First-principles data

With LAK, we obtain for HfTaNi₄Si₄ (Cmmm) (remark: doubtful: it includes the strain energy of another functional's geometry) a ΔH_mix relative to HfNi₂Si₂ (I4/mmm) and TaNi₂Si₂ (I4/mmm) of 6.071 meV/atom.